Calculated properties

Calculations on Cu2S2SeSn (space group Cmc2_1) with r2SCAN+rVV10 yield a D_calc of 5.19 g cm⁻³, an E_compound − E_competing phases of 33 meV atom⁻¹ and a cohesive energy of 3.82 eV atom⁻¹.
Calculations on BO36Pt17 (space group P-3m1) with optB86b-vdW yield a D_calc of 10.36 g cm⁻³, an E_compound − E_competing phases of 126 meV atom⁻¹ and a total DOS at the Fermi energy of 0.27 per eV per atom.
With r2SCAN, we obtain for BiScO4 (space group P2/c) a D_calc of 6.97 g cm⁻³, an E_compound − E_competing phases of 23 meV atom⁻¹ and a cohesive energy of 5.08 eV atom⁻¹.
Calculations on CsCl-type BeNi with r2SCAN yield a D_calc of 6.49 g cm⁻³, an E_compound − E_competing phases of -81 meV atom⁻¹, a cohesive energy of 4.68 eV atom⁻¹ and a total DOS at the Fermi energy of 0.53 per eV per atom. In the lab, it shows a density of 6.25 g/cm³ (B2).